DFT results

According to r²SCAN, hydrogen in an interstitial position (H_i) in Na9CaZr24N36 (space group P2, #3) has a H binding energy (one added atom) of 1.87 eV, an excess volume of the cell with one added H atom over the pristine cell of -0.6 Å^3 and a total magnetic moment of the cell with one extra H atom relative to the pristine cell of 0.00 Bohr magnetons.